- hexagonal La2O3 in P-3m1, #164, (Ge_{La} + N_{O}) complex, charge state +3, total spin 1/2, O site with CN = 4 (avg. O–La 2.39 Å), point group ≈ C1: PBEsol on HSE06 geometries total spin population on the Ge atoms 0.00 electrons, total spin population on the La atoms 0.02 electrons, total spin population on the N atoms 0.57 electrons, total spin population on the O atoms 0.40 electrons
- diamond-cubic Ge in Fd-3m, Mg on Ge's site, at the measured lattice, charge -1, spin 1/2, about Cs symmetry: PBEsol on HSE06 geometries (remark: not fully relaxed; probably depends on the cell's size; sensitive to the k-mesh) total spin population on the Ge atoms 0.95 electrons, total spin population on the Mg atoms 0.05 electrons
- cubic Y2O3, Ge_{Y} defect, charge state 0, total spin 1/2, Y site with CN = 6 (avg. Y–O 2.28 Å), point group ≈ C3: PBEsol on HSE06 geometries (remark: this charge is never the stable one) total spin population on the Ge atoms 0.41 electrons, total spin population on the O atoms 0.53 electrons, total spin population on the Y atoms 0.06 electrons
- β-Si3N4, (Ge_{Si} + Si_{N}) complex, defect charge +2, S = 1/2, N position (3 × Si, d_avg = 1.74 Å), ~Cs point symmetry: PBEsol on HSE06 geometries total spin population on the Ge atoms 0.28 electrons, total spin population on the N atoms 0.36 electrons, total spin population on the Si atoms 0.36 electrons